Calculations on Ba2Cd3Bi4 (space group Cmce) with r2SCAN+rVV10 yield a second-order elastic constant C55 of 12.0 GPa.
With HSE06 + SOC, we obtain for beta-HfNI an electrical conductivity per relaxation time σ/τ of the undoped material at 600 K of 2.5e-05 ×10¹⁸ per Ω m s.